crystal; system; functional; remark; relaxed depth of the Ar that stays (below the host's highest atom, negative above it) [Å]; distance from the Ar that stays to the nearest O atom (after relaxing) [Å]; number of the slab's bonds left broken (between the atoms that remain, after relaxing); number of new bonds in the slab (between the atoms that remain, after relaxing)
pristine monoclinic HfO2(-111); one impact of a neutral 50 eV Ar atom, incident along the normal, aimed at a point 0.1 Å from the middle of the widest gap between the top atoms, on a line that passes 0.30 Å from O 2.0 Å below the top and 1.78 Å from Hf 1.5 Å below the top, slab at 0 K; r²SCAN molecular dynamics; "not checked against measurements; one trajectory, not a mean"; 2.5; 2.51; 10; 8